rhombohedral perovskite LaAlO₃, Ag substitutional on Al (Ag_Al)
functional: DFT-r2SCAN
nearest-neighbor Ag-O distance (charge state -1): 2.09 Å
Ag dopant offset from the lattice site at q = -1: 0.00 Å
nearest-neighbor Ag-O distance (charge state -2): 2.08 Å
Ag dopant offset from the lattice site at q = -2: 0.46 Å